First-principles data

Ba2SnPbO6 (space group P4/mmm) / HSEsol / calculated band gap 0.00 eV
Ga10P8SbAs (space group Pm) / DFT-PBE / calculated band gap 0.26 eV